DFT results

formula  symmetry  system  method  WF [eV]
AgV2O6  P-1, triclinic  (011) surface plane  DFT-r2SCAN  7.48
Ta2Ge  I4/mmm  (001) surface  DFT-r2SCAN  4.87
Ti5Mn7  P-3m1, trigonal  (10-10) surface plane  DFT-r2SCAN  4.16
Ba2CuS3  Pnma, orthorhombic  (012) surface plane  DFT-r2SCAN  4.28
Zr5Ge4  P21/c, monoclinic  (100) surface plane  DFT-r2SCAN  4.82
WPd4  R-3m  (0001) surface  r²SCAN+rVV10  5.45
Cu6Ge  R-3m, rhombohedral  (10-10) surface plane  DFT-r2SCAN  4.68
W5Ge3  I4/mcm, tetragonal  (100) surface plane  DFT-r2SCAN  4.19